Ca2OClF in C2/m by r²SCAN shifted to the HSE06 gap => RI (long-wavelength limit) 1.66, electronic dielectric constant 2.76, refractive index at 589 nm 1.68, Δn (long-wavelength limit) 0.047, double refraction for 589 nm light 0.049, V-number 47
monoclinic PbMnO$_3$ in P2/c by r²SCAN+U+rVV10 => mean Bader basin volume V$_{Bader}$ of Pb 23.7 Å³, mean Bader basin volume V$_{Bader}$ of Mn 6.8 Å³, mean Bader basin volume V$_{Bader}$ of O 13.4 Å³
hexagonal FrUTe$_2$ in P6$_3$/mmc by r²SCAN+rVV10 => d$_{NN}$(U–Te) 3.20 Å, d$_{NN}$(Fr–Te) 3.86 Å
monoclinic Na$_3$Bi$_2$InS$_6$ in C2/m by r²SCAN shifted to the HSE06 gap => calculated E$_{onset}$ − E$_g$ 0.52 eV, direct absorption onset at α = 10 μm⁻¹ 3.29 eV, direct optical absorption coefficient α at λ = 589 nm 0.00 per μm, ideal PCE at 0.5 μm absorber thickness (direct transitions only) 4.7 %
orthorhombic ZrMoGe in Pnma by DFT (r2SCAN) => abs(C$_Q$) for Mo 3.47 MHz, highest ν$_{NQR}$(Mo) 0.966 MHz, principal component of the electric field gradient at the germanium site -3.05 ×10²¹ V/m², Ge-site field-gradient asymmetry parameter 0.34, abs(C$_Q$) for Ge 14.5 MHz, highest ν$_{NQR}$(Ge) 2.39 MHz
tetragonal V$_2$Mn in I4/mmm by DFT (r2SCAN) => real relative permittivity (n² − k²) at 633 nm 7.8, imaginary permittivity ε″ at 633 nm 35
tetragonal WRh$_9$Ga$_2$ in P4/mmm by DFT (r2SCAN) => principal component of the electric field gradient at the tungsten site -1.07 ×10²¹ V/m², W-site field-gradient asymmetry parameter 0.00, principal component of the electric field gradient at the gallium site 0.57 ×10²¹ V/m², Ga-site field-gradient asymmetry parameter 0.00, abs(C$_Q$) for Ga 2.36 MHz, highest ν$_{NQR}$(Ga) 1.18 MHz
tetragonal LaNi$_3$Si in P4mm by DFT (r2SCAN) => slope of ln(magnetic moment) vs. ln(volume) 3.90, incompressibility K 120 GPa
tetragonal W$_2$NiB$_2$ in P4/mbm by DFT (r2SCAN) => density of states at the Fermi level 0.35 per eV per atom
trigonal Ba$_2$PtZn$_6$ in P-3m1 by DFT (r2SCAN) => abs(C$_Q$) for Zn 16.8 MHz, highest ν$_{NQR}$(Zn) 5.04 MHz
orthorhombic CaPd in Cmcm by DFT (r2SCAN) => resistivity–mean free path product along the worst axis 49.1 ×10⁻¹⁶ Ω m²
monoclinic C$_{14}$H$_{15}$BrO$_3$ in P2$_1$ by r²SCAN+rVV10 => hole effective mass at 3° from the a axis 7.8 mₑ, effective mass of holes in the b direction 8.4 mₑ
Y2CuGe3 in Pmm2 by DFT (r2SCAN) => ΔH$_f$ -0.70 eV/atom
monoclinic Ca$_2$CoNbO$_6$ in P2$_1$/c by r²SCAN+U => rigidity modulus 107 GPa, E-modulus 271 GPa, lateral contraction ratio ν 0.27, density 4.94 g/cm³, incompressibility K 192 GPa, A$_U$ 0.13
orthorhombic Ca$_3$AgGa in Cmcm by DFT (r2SCAN) => unscreened Drude ħω_p 3.99 eV, minimum unscreened ħω_p over polarizations 3.32 eV, energy of the lowest-lying plasmon 10.55 eV, plasmonic figure of merit −ε′/ε″ at 633 nm 1.3, opaque-surface solar absorptance α$_{sol}$ 33 %, visible light transmittance of a 10 nm film 56 %
barium palladium uranium sulfide Ba₂PdUS₅ in Cmc2₁ by r²SCAN+rVV10 => occupied U 5f band center relative to the Fermi level -1.15 eV, 3p orbital population per S atom (occupied states) 4.8, occupied S 3p band center relative to the Fermi level -2.79 eV
orthorhombic TiCuAu$_2$ in Pmmm by DFT (r2SCAN) => calculated band-gap energy 0.00 eV
orthorhombic SrBi$_3$CuS$_6$ in Pmc2$_1$ by DFT (r2SCAN) => E$_{hull}$ 2 meV/atom, cohesive energy 3.53 eV/atom, density 6.11 g/cm³, DFT+SOC formation energy -0.695 eV/atom
tetragonal CrPd$_{14}$Au in P4/mmm by DFT (r2SCAN) => mean Bader basin volume V$_{Bader}$ of Cr 10.7 Å³, mean Bader basin volume V$_{Bader}$ of Pd 15.2 Å³, mean Bader basin volume V$_{Bader}$ of Au 16.8 Å³
orthorhombic Ba$_3$MnN$_4$ in Pbca by hybrid DFT (HSE06) => highest Mn on-site moment magnitude within atom-centered spheres 0.89 μ_B
Ti4Ta2In in C2/m by DFT (r2SCAN) => 3d orbital population per Ti atom (occupied states) 2.9, occupied Ti 3d band center relative to the Fermi level -1.28 eV, 5d orbital population per Ta atom (occupied states) 4.1, occupied Ta 5d band center relative to the Fermi level -1.66 eV, 5s orbital population per In atom (occupied states) 1.1, occupied In 5s band center relative to the Fermi level -6.33 eV
tetragonal MgPt$_7$Bi$_2$P$_2$ in I4/mmm by DFT (r2SCAN) => principal component of the electric field gradient at the magnesium site 0.00 ×10²¹ V/m², principal component of the electric field gradient at the bismuth site -16.8 ×10²¹ V/m², Bi-site field-gradient asymmetry parameter 0.00, abs(C$_Q$) for Bi 171 MHz, highest ν$_{NQR}$(Bi) 28.6 MHz, principal component of the electric field gradient at the phosphorus site -2.02 ×10²¹ V/m²
triclinic Li$_4$Fe$_3$Cr$_3$Sn$_2$O$_{16}$ in P1 by r²SCAN+U => abs(m$_{spin}$) on Fe (SOC) 3.94 μ_B
monoclinic Cs$_3$Bi$_7$Se$_{12}$ in Cm by r²SCAN+rVV10 => density of states effective mass for electrons 0.43 mₑ, 300 K effective density of conduction-band states N$_C$ 7e+18 per cm³, ΔE to next CB 0.27 eV, effective mass (holes) 0.46 mₑ, m$_{dh}$* 0.71 mₑ, N$_V$ (300 K) 1.5e+19 per cm³
hexagonal Am$_3$Bi in P6$_3$/mmc by r²SCAN+rVV10 => site-projected magnetic moment of Am 6.90 μ_B, site-projected magnetic moment of Bi -0.18 μ_B
tetragonal BaCa$_2$YPd in P4/mmm by DFT (r2SCAN) => abs(C$_Q$) for Ca 5.17 MHz, highest ν$_{NQR}$(Ca) 1.11 MHz, principal component of the electric field gradient at the yttrium site -8.72 ×10²¹ V/m², Y-site field-gradient asymmetry parameter 0.00, principal component of the electric field gradient at the palladium site 15.2 ×10²¹ V/m², Pd-site field-gradient asymmetry parameter 0.00
monoclinic GaAl$_2$Sb$_3$ in Cc by r²SCAN+rVV10 => d$_{NN}$(Ga–Sb) 2.65 Å, d$_{NN}$(Al–Sb) 2.66 Å
trigonal LiTl$_3$Co$_2$Cl$_8$ in P-3m1 by r²SCAN+U+rVV10 => m$_h$ (∥ ab) 7.3 mₑ, effective hole mass along the crystallographic c axis 29 mₑ
tetragonal Pt$_5$InSb in P4/mmm by DFT (r2SCAN) => unscreened Drude ħω_p 2.96 eV, minimum unscreened ħω_p over polarizations 2.73 eV, plasmonic figure of merit −ε′/ε″ at 633 nm 0.22, opaque-surface solar absorptance α$_{sol}$ 35 %, visible light transmittance of a 10 nm film 14 %, mean interband ε″ (800–2500 nm) 52
monoclinic La$_3$BiNSe in P2$_1$/m by r²SCAN+rVV10 => calculated E$_{gap}$ with SO coupling 0.00 eV
C13H8Br2ClN3O2 in P-1 by r²SCAN+rVV10 shifted to the HSE06 gap => direct absorption onset at α = 1 μm⁻¹ 2.98 eV, calculated E$_{onset}$ − E$_g$ 0.05 eV, direct absorption onset at α = 10 μm⁻¹ 3.18 eV, direct optical absorption coefficient α at λ = 589 nm 0.00 per μm, ideal PCE at 0.5 μm absorber thickness (direct transitions only) 4.7 %
SrIr4Si2 in P42/mnm by DFT (r2SCAN) => lightness (L*) 77, CIELAB a* (+ red, − green) 2, b* coordinate in CIELAB colour space -5, colour coordinate C* (CIELAB) 5